{"formula": "amorphous SiO2 with a surface OH density of 4.1 nm⁻²", "case": "etch step (*O)2SiF2 + MeOH(g) → (*O)SiF2(OCH3) + *OH (MeOH breaking the Si-O back bond; once the site has reacted with 1 HF), at the Si atom initially bonded to two F (1.57, 1.58 Å) and two O (1.59, 1.61 Å), 1.61 Å bond cleaved, 1.45 nm² surface cell", "xc": "r2SCAN+rVV10", "remark": "one patch of a glass that a learned potential made; one site of one small amorphous model; the surface is metastable, as it has a lower form", "length of the new silicon–oxygen bond in the reaction product [angstrom]": 1.61, "length of the new oxygen–hydrogen bond in the reaction product [angstrom]": 0.97}